Simulation summary

* gaseous Rh(EtCp)(C2H4)2⁺, doublet, cation of: (ethylcyclopentadienyl)bis(ethylene)rhodium: ωB97X-D3(BJ) lowest Hirshfeld spin population on one ethylene ligand 0.08, highest Hirshfeld spin population on one ethylene ligand 0.09